DFT results

Crystal & Space group & Case & Method & Theoretical energy band gap [eV] \\
\hline
Zr3Co6Al2In & Immm & - & PBEsol+DMFT & 0.00 \\
Fe2P-type Pd2Ge & - & +3% biaxial strain in the (0001) plane & hybrid DFT (HSE06) & 0.00 \\
Zr6PtIn & Pm-3 & - & DFT-PBEsol & 0.00 \\
ordered In0.25Al0.75N & P3m1 & at 4 GPa & HSE03 & 2.40 \\
Ta5Re & P4/mmm & - & hybrid DFT (HSE06) & 0.00 \\
wurtsalt ZnZrN2 & P3m1 & +3% biaxial strain in the (0001) plane & DFT (LDA) & 2.08 \\
LiSr2NS & P4/mmm & - & rMGGAC & 0.81 \\
CaZn3S2Se2 & R3m & - & hybrid DFT (HSE06) & 2.24 \\